{"compound": "ThSc2", "space_group": "R-3m", "system": "(10-14) surface", "method": "r2SCAN", "E_surf [J/m^2]": 1.14}
{"compound": "tetragonal As2In3LiS2(001)", "space_group": "P-4m2", "method": "r2SCAN+rVV10", "remark": "may be polar", "E_surf [J/m^2]": 0.99}
{"compound": "Ni2Rh7", "space_group": "P-31m", "system": "(2-1-11) surface", "method": "r2SCAN", "E_surf [J/m^2]": 2.13}
{"compound": "monoclinic CaNi2O6Pr(121)", "space_group": "P21/m", "method": "r2SCAN", "E_surf [J/m^2]": 1.60}
{"compound": "trigonal Mn3Se6Si2(0001)", "space_group": "P-31c", "method": "r2SCAN", "E_surf [J/m^2]": 0.34}
{"compound": "TbRhO3", "space_group": "Pnma", "system": "(010) surface", "method": "r2SCAN+U", "remark": "may be polar", "E_surf [J/m^2]": 2.16}
{"compound": "orthorhombic HfN4Ti2(023)", "space_group": "Cmcm", "method": "r2SCAN+rVV10", "E_surf [J/m^2]": 1.98}
{"compound": "orthorhombic Ag2O4Se(010)", "space_group": "Fddd", "method": "r2SCAN+rVV10", "E_surf [J/m^2]": 0.58}